Computed values

DD-PBE0 run on monoclinic CdCl2FTl (P21/m) finished: calculated band gap = 5.53 eV
MACE-MPA-0 (machine-learned potential) run on orthorhombic B2FeMn (Amm2), +4.5% biaxial strain in the (001) plane, other dimensions held finished: energy relative to the unstrained cell = 42.33 meV/atom, mean in-plane stress, positive in tension = 17.46 GPa
MACE-MPA-0+D3(BJ) (machine-learned potential) run on trigonal CaMn2O8 (P-3m1) finished: volume = 15.6 Å³/atom
DFT-PBEsol run on tetragonal O4SnZr (I41/a) finished: highest zone-centre vibration of the computed cell = 701.4 cm⁻¹
vdW-DF-C09 run on La2AgAl7 (P4mm) finished: calculated band gap = 0.00 eV
DFT-PBEsol run on BaSrZnGa (R3m) finished: resistivity at 300 K = 150.6 μΩ cm
TASK run on triclinic AlNaSe3SnTe (P1), at 6 GPa finished: calculated smallest direct gap = 2.428 eV
BLYP run on tetragonal CdMgS2 (P-4m2), -2.4% biaxial strain in the (001) plane finished: energy relative to the unstrained cell = 5.434 meV/atom, mean in-plane stress, positive in tension = -1.364 GPa
SevenNet-l3i5 (machine-learned potential) run on hexagonal HfLuN (P-6m2) finished: lowest optical phonon at the zone centre (negative if imaginary) = 28.75 cm⁻¹
DFT-PBEsol run on orthorhombic AlO4P (Cmmm) (remark: without LO-TO splitting) finished: highest zone-center phonon = 906 cm-1
DFT-HSE06 run on tetragonal AlBIn2N4 (I-4), +1% uniaxial strain along [110] finished: calculated smallest direct gap = 2.575 eV
HSE12 run on cubic AlF6LiRb2 (Fm-3m) finished: calculated smallest direct gap = 10.61 eV
MACE-MPA-0 (machine-learned potential) run on tetragonal FeLaMnSi2 (I-4m2) finished: formation energy = -0.59 eV/atom
DFT-PBEsol run on tetragonal AsCaCu2Si (I4mm) finished: elastic constant C33 = 182.5 GPa, elastic constant C44 = 62.39 GPa, Drude plasma energy (mean over directions) = 4.627 eV, Drude plasma energy (in the basal plane) = 4.896 eV, Drude plasma energy (along c) = 4.037 eV, resistivity times mean free path, ρλ (mean over directions) = 18.77 10⁻¹⁶ Ω m²
DFT-r2SCAN run on Zr6RhNi (Pm-3), on the lattice of Nb6RhNi finished: density of states within about 0.2 eV of the Fermi level = 0.955 states/eV per atom
DFT-r2SCAN run on K2AuCuS2 (C2/m) finished: lattice constant a = 14.31 Å, lattice constant b = 4.697 Å, lattice constant c = 5.163 Å, density = 3.855 g/cm³, mean distance to the nearest neighbour = 2.521 Å, β of the conventional cell = 91.13 °
DFT-PBEsol run on In3Al3Sb2As4 (P3m1) (remark: without LO-TO splitting) finished: highest zone-center phonon = 356 cm-1
DFT-PBEsol run on WSnO4 (Cmmm) finished: transverse speed of sound in a polycrystal = 3.195 km/s, elastic Debye temperature = 458.8 K
mTASK run on monoclinic AuCl2HNa4 (P2/m) (remark: doubtful) finished: hole mass (harmonic mean over directions) = 0.776 m_e
HSE12s run on NiPtAl2 (Fm-3m) (remark: without LO-TO splitting) finished: highest zone-center phonon = 320 cm-1
rSCAN run on hexagonal AsB2Nb4Sn (P-6m2) finished: density of states within about 0.2 eV of the Fermi level = 0.373 states/eV per atom
DFT-PBEsol run on rhombohedral AsCu3Mg2 (R-3m) finished: bulk modulus = 97 GPa
PET-OMat-S (machine-learned potential) run on rhombohedral Mg4Se3Te (R3m) finished: volume = 28.7 Å³/atom
DFT-PBEsol run on trigonal AlNaS2 (P-3m1) finished: electron effective mass = 0.46 m_e
DFT-r2SCAN run on IrPtCu2 (P4mm), on the lattice of IrNiCu2 finished: density of states within about 0.2 eV of the Fermi level = 0.793 states/eV per atom, mean Fermi velocity = 3.927 10⁵ m/s, Drude plasma energy (mean over directions) = 6.316 eV, Drude plasma energy (in the basal plane) = 6.844 eV, Drude plasma energy (along c) = 5.100 eV, resistivity times mean free path, ρλ (mean over directions) = 7.232 10⁻¹⁶ Ω m²
DFT-PBEsol run on monoclinic Mn6SSe2Te3 (Pm) (remark: not the ground state) finished: longitudinal speed of sound in a polycrystal = 3.171 km/s, transverse speed of sound in a polycrystal = 1.528 km/s, elastic Debye temperature = 171.8 K
DFT-HSE06 run on orthorhombic BaCuS3Y (Cmcm) finished: calculated band gap = 2.15 eV
DFT-r2SCAN run on antiperovskite Ba3SnO (Pm-3m) finished: formation energy = -1.64 eV/atom
PET-OMat-S (machine-learned potential) run on tetragonal Ag2PbS4Zn (I-4) (remark: without LO-TO splitting) finished: highest zone-center phonon = 276 cm-1
DFT-r2SCAN run on hexagonal RbScTe2 (P63/mmc), -0.8% biaxial strain in the (0001) plane finished: static dielectric constant = 13.7
rVV10 run on monoclinic HfSeTe (C2/m), at 2 GPa (remark: without LO-TO splitting) finished: highest zone-center phonon = 199 cm-1
DFT-r2SCAN run on trigonal Al2AsInSb2 (P3m1), on the lattice of InGa2AsSb2 finished: lowest optical phonon at the zone centre (negative if imaginary) = 39.62 cm⁻¹